Simulation summary

Cu4Zn (I4/m)
functional: r²SCAN
crystal density: 8.98 g/cm³
energy relative to the most stable decomposition products: 3 meV per atom
atomization energy per atom: 3.47 eV atom⁻¹
electronic density of states at the Fermi level N(EF): 0.27 per eV per atom

Cd5BeSe6 (C2), spin polarization neglected
functional: HSEsol
crystal density: 5.65 g/cm³

magnesium selenate (Cmcm)
functional: r2SCAN+rVV10
crystal density: 3.90 g/cm³
energy relative to the most stable decomposition products: -80 meV per atom
atomization energy per atom: 4.27 eV atom⁻¹

Ba24Sr7LaO32 (R3m)
functional: r2SCAN0
crystal density: 5.88 g/cm³
energy relative to the most stable decomposition products: 49 meV per atom

Lu3InO (Pm-3m)
functional: r²SCAN
crystal density: 10.92 g/cm³
energy relative to the most stable decomposition products: 92 meV per atom
atomization energy per atom: 5.09 eV atom⁻¹
electronic density of states at the Fermi level N(EF): 0.64 per eV per atom

CaFe2O4-type BaHo2O4
functional: r²SCAN
crystal density: 8.23 g/cm³
energy relative to the most stable decomposition products: -3 meV per atom

K2FeF5 (C2/m)
functional: r2SCAN+U
crystal density: 3.19 g/cm³
energy relative to the most stable decomposition products: -19 meV per atom
observed: K2FeF5 (orthorhombic, Pn2_1a, Pna21): density 3.16 g/cm³ (measured density)

HfZr4N5 (I4/m)
functional: r²SCAN
crystal density: 8.52 g/cm³
energy relative to the most stable decomposition products: 30 meV per atom
atomization energy per atom: 7.24 eV atom⁻¹
electronic density of states at the Fermi level N(EF): 0.32 per eV per atom

half-Heusler LiCdP
functional: r²SCAN
crystal density: 4.42 g/cm³
energy relative to the most stable decomposition products: -83 meV per atom
atomization energy per atom: 2.58 eV atom⁻¹

ScRuAl (P-6m2)
functional: r²SCAN
crystal density: 5.62 g/cm³
energy relative to the most stable decomposition products: 193 meV per atom
atomization energy per atom: 5.14 eV atom⁻¹
electronic density of states at the Fermi level N(EF): 0.66 per eV per atom

Cu3InO6 (Cmmm)
functional: r²SCAN
crystal density: 6.43 g/cm³
energy relative to the most stable decomposition products: 40 meV per atom
atomization energy per atom: 4.00 eV atom⁻¹

FeAl15Sb12As4 (R3m)
functional: r2SCAN+rVV10
crystal density: 4.21 g/cm³
energy relative to the most stable decomposition products: 71 meV per atom
atomization energy per atom: 3.59 eV atom⁻¹

Ca7PbZr8(BO3)16 (R-3)
functional: PBE0
crystal density: 3.89 g/cm³
energy relative to the most stable decomposition products: 11 meV per atom

TbAl4 (Imma)
functional: r²SCAN
crystal density: 4.71 g/cm³
energy relative to the most stable decomposition products: 14 meV per atom
electronic density of states at the Fermi level N(EF): 0.25 per eV per atom
observed: TbAl4 (phase not stated): density 4.661 g/cm³ (X-ray density)

Pd3Sn4 (C2/m)
functional: r²SCAN
crystal density: 9.15 g/cm³
energy relative to the most stable decomposition products: 8 meV per atom
atomization energy per atom: 4.04 eV atom⁻¹
electronic density of states at the Fermi level N(EF): 0.32 per eV per atom

TiPdSi (Pnma)
functional: r²SCAN
crystal density: 6.87 g/cm³
energy relative to the most stable decomposition products: -93 meV per atom
atomization energy per atom: 5.35 eV atom⁻¹
electronic density of states at the Fermi level N(EF): 0.13 per eV per atom

MnNi3Ge2 (P63/mmc)
functional: r²SCAN
crystal density: 8.41 g/cm³
energy relative to the most stable decomposition products: 29 meV per atom
atomization energy per atom: 4.43 eV atom⁻¹
electronic density of states at the Fermi level N(EF): 0.56 per eV per atom

Ni4Cu4Zn (I4/mmm)
functional: r²SCAN
crystal density: 9.23 g/cm³
energy relative to the most stable decomposition products: 38 meV per atom
atomization energy per atom: 3.97 eV atom⁻¹
electronic density of states at the Fermi level N(EF): 0.54 per eV per atom

La3AgSiS7 (P6_3)
functional: r2SCAN+rVV10
crystal density: 4.72 g/cm³
energy relative to the most stable decomposition products: -34 meV per atom
atomization energy per atom: 5.40 eV atom⁻¹

RbMnO2 (P-1)
functional: r²SCAN
crystal density: 4.20 g/cm³
energy relative to the most stable decomposition products: -59 meV per atom
atomization energy per atom: 4.38 eV atom⁻¹

TiV3C (Pnma)
functional: r²SCAN
crystal density: 5.88 g/cm³
energy relative to the most stable decomposition products: 83 meV per atom
atomization energy per atom: 5.60 eV atom⁻¹
electronic density of states at the Fermi level N(EF): 0.68 per eV per atom

Nb2CSe2 (P-3m1)
functional: vdW-DF-cx
crystal density: 6.98 g/cm³
energy relative to the most stable decomposition products: 7 meV per atom
electronic density of states at the Fermi level N(EF): 0.19 per eV per atom

Na2Sr6Ni (Fm-3m)
functional: r²SCAN
crystal density: 2.48 g/cm³
energy relative to the most stable decomposition products: 31 meV per atom
atomization energy per atom: 1.93 eV atom⁻¹
electronic density of states at the Fermi level N(EF): 0.67 per eV per atom

K2AsP2 (Fddd)
functional: optB86b-vdW
crystal density: 2.47 g/cm³
energy relative to the most stable decomposition products: 16 meV per atom